At the GGA-PBEsol level, SnPbGe4Si10 (Amm2) (+0.75% biaxial strain in the (010) plane) shows a strain energy E<sub>s</sub> of 1.265 meV/atom and an average in-plane stress (tensile positive) of 1.259 GPa.